Calculated properties

2D heterostructure HfSe2/PtSeTe; HSE06 with r2SCAN's spin-orbit shift (remark: unreliable, as it has next to no gap); calculated band gap E_g of PtSeTe: 1.13 eV; calculated band gap E_g of HfSe2: 1.13 eV
tetragonal SrO2(001) with a cubic LiCl(100) overlayer; r2SCAN+rVV10; ideal work of separation (W_sep): 0.703 J m⁻²; minimum distance across the interface d_min: 2.13 Å; interface dipole: 0.756 eV
interface of PbTiO3 with NaTa0.5Sb0.5O3 on a (001) CaTiO3 substrate; a dielectric-dependent hybrid + SOC; E_v(PbTiO3) - E_v(NaTa0.5Sb0.5O3): 2.17 eV; calculated band gap E_g of PbTiO3: 2.16 eV; calculated band gap E_g of NaTa0.5Sb0.5O3: 5.56 eV
TaC(100)/1L-GeSe junction; r2SCAN+rVV10; unrelaxed W_sep: 0.873 J m⁻²; interface distance d: 2.94 Å; WF of the contact: 3.65 eV; ΔE_vac on adding the sheet: 0.207 eV
TiC–ZnS(110) interface; r2SCAN with HSE06 band edges (remark: this method failed a lab check: a barrier's change between two contacts on one III–V crystal; this method failed a lab check: a barrier's change between two nitrides or other such compounds on Si or Ge); E_c − E_F at the interface: 1.28 eV; E_F − E_v at the interface: 2.08 eV
YNi2Si2 (I4/mmm, no. 139); r²SCAN; ΔE_f: -0.87 eV atom⁻¹
cubic Lu2O3(110) grown on cubic Rb2TeCl6(110); r2SCAN+rVV10 with HSE06 band edges; E_v(Lu2O3) - E_v(Rb2TeCl6): 0.424 eV; E_c(Lu2O3) - E_c(Rb2TeCl6): 3.07 eV
ZrSeS on Mo0.5W0.5Se2; r2SCAN+rVV10 with HSE06 band edges; E_c(ZrSeS) - E_c(Mo0.5W0.5Se2): -1.14 eV
rhombohedral Sb(0001)/cubic ZnS(110); r2SCAN+rVV10 with HSE06 band edges (remark: this method failed a lab check: a barrier's change between two metals on one substrate); E_c − E_F at the interface: 1.47 eV; E_F − E_v at the interface: 1.93 eV
Fm-3m Al(100) on I4/mmm Sm2O2Te(101), fit 3; r2SCAN+rVV10 with HSE06 band edges (remark: this method failed a lab check: a barrier's change between two metals on one substrate; 4f levels left out); E_c − E_F at the interface: 1.16 eV; E_F − E_v at the interface: 0.870 eV
MnSc3N4 (Pm-3m, no. 221); r²SCAN; G: 159 GPa; modulus of elasticity: 380 GPa
P63/mmc Ti(0001) on P4/nmm NaMgAs(001); r2SCAN+rVV10 (remark: this method failed a lab check: work of separation); ideal work of separation (W_sep): 0.749 J m⁻²
Ru2Si–BAs(001) interface; r2SCAN with HSE06 band edges (remark: this method failed a lab check: a barrier's change between two contacts on one III–V crystal; this method failed a lab check: a barrier's change between two nitrides or other such compounds on Si or Ge); E_c − E_F at the interface: 1.41 eV; E_F − E_v at the interface: 0.353 eV
orthorhombic Ba2PdF6(100) with a cubic NaCl(100) overlayer; r2SCAN+rVV10; ideal work of separation (W_sep): 0.636 J m⁻²; minimum distance across the interface d_min: 2.16 Å; interface dipole: -0.245 eV
Fd-3m La2Zr2O7(110) on F-43m TaRuSb(110); r2SCAN+rVV10 with HSE06 band edges; E_v(La2Zr2O7) - E_v(TaRuSb): -3.35 eV; E_c(La2Zr2O7) - E_c(TaRuSb): 0.954 eV
rock-salt NaI(100) grown on cubic In2O3(100); r2SCAN+rVV10 with HSE06 band edges; E_v(NaI) - E_v(In2O3): 1.49 eV; E_c(NaI) - E_c(In2O3): 3.35 eV
Ti3P(111) slab (Pnma, no. 62); GGA-PBEsol; work function Φ: 3.64 eV
CoNi3Si8 (P4/mmm), partner: SrTiO3(001); r2SCAN+rVV10 with HSE06's edges; r2SCAN+rVV10 n-type SBH with SrTiO3(001) using band edges from HSE06: 0.88 eV; r2SCAN+rVV10 p-type SBH with SrTiO3(001) using band edges from HSE06: 2.48 eV
tetragonal Y2BiO2(001)/cubic SrTiO3(100); r2SCAN+rVV10 with HSE06 band edges (remark: this method failed a lab check: a barrier's change between two metals on one substrate); E_c − E_F at the interface: -0.0232 eV; E_F − E_v at the interface: 3.36 eV
trigonal MgBr2(0001) grown on cubic CeO2(111); r2SCAN+rVV10 with HSE06 band edges; E_v(MgBr2) - E_v(CeO2): -1.12 eV; E_c(MgBr2) - E_c(CeO2): 0.860 eV
rhombohedral LiNbO3(11-20) with a monoclinic ZrO2(110) overlayer; r2SCAN+rVV10; ideal work of separation (W_sep): 2.11 J m⁻²; minimum distance across the interface d_min: 1.93 Å; interface dipole: -0.913 eV
P4/nmm NdOCl(001) on P4/nmm PrOCl(001); r2SCAN+rVV10; ideal work of separation (W_sep): 0.847 J m⁻²; minimum distance across the interface d_min: 3.08 Å; interface dipole: 0.00159 eV
cubic ScNiBi(110) with a cubic KCl(110) overlayer, fit 2; r2SCAN+rVV10; ideal work of separation (W_sep): 0.843 J m⁻²; minimum distance across the interface d_min: 2.55 Å; interface dipole: -2.60 eV
2D heterostructure PtTeS/HfSSe; r2SCAN+rVV10; interfacial binding energy (E_b): 14.6 meV Å⁻²; interlayer separation: 3.32 Å; interface dipole: 0.106 eV
Fm-3m NaI(100) on Pa-3 MgSe2(100); r2SCAN+rVV10; ideal work of separation (W_sep): 0.483 J m⁻²; minimum distance across the interface d_min: 2.84 Å; interface dipole: -0.794 eV
cubic CdTe(110) with a rock-salt KI(100) overlayer; r2SCAN+rVV10; ideal work of separation (W_sep): 0.163 J m⁻²; minimum distance across the interface d_min: 3.01 Å; interface dipole: -0.590 eV
fcc Ag(100)/cubic BaO(100); r2SCAN+rVV10 with HSE06 band edges (remark: this method failed a lab check: a barrier's change between two metals on one substrate); E_c − E_F at the interface: 1.45 eV; E_F − E_v at the interface: 1.77 eV
interface of InGaP (In fraction 0.5) with InAlP (In fraction 0.5) on a (001) GaAs substrate; HSE06 + SOC; E_c(In0.5Al0.5P) - E_c(In0.5Ga0.5P): -0.0130 eV; E_v(In0.5Ga0.5P) - E_v(In0.5Al0.5P): 0.272 eV; calculated band gap E_g of In0.5Ga0.5P: 1.94 eV; calculated band gap E_g of In0.5Al0.5P: 2.20 eV
orthorhombic CaTiO3(001) grown on tetragonal Ga2AsP(100) [zincblende (110)]; r2SCAN+rVV10 with HSE06 band edges; E_v(CaTiO3) - E_v(Ga2AsP): -3.61 eV; E_c(CaTiO3) - E_c(Ga2AsP): -1.44 eV
Fm-3m Ir2P(111) on Fm-3m CaF2(111); r2SCAN+rVV10 (remark: this method failed a lab check: work of separation); ideal work of separation (W_sep): 0.491 J m⁻²
Fm-3m NaCl(100) on I-42d AgGaSe2(110); r2SCAN+rVV10 with HSE06 band edges; E_v(NaCl) - E_v(AgGaSe2): -2.29 eV; E_c(NaCl) - E_c(AgGaSe2): 3.01 eV
I4/m Ta4N5(001) on P63mc AlN(10-10); r2SCAN+rVV10; minimum distance across the interface d_min: 1.89 Å; interface dipole: -0.542 eV